First-principles data

## a-InGaZnO4 (cooling rate 3 K/ps), H atom (neighbours Zn at 1.65 Å (which has 3 O), In at 1.95 Å (5 O); nearest O at 2.47 and 2.47 Å) at interstitial H (charge -1; as H on metal; nearest metals Zn at 1.7 Å, In at 2.0 Å, Ga at 2.4 Å, Zn at 3.0 Å and Ga at 3.1 Å)
LAK on r²SCAN geometries results
remark: such values missed their lab check, which had only other elements; a learned potential made the glass; usually not the lowest form at this charge
²H quadrupole coupling C_Q (eQV_zz/h): 0.065 MHz
EFG tensor asymmetry: 0.35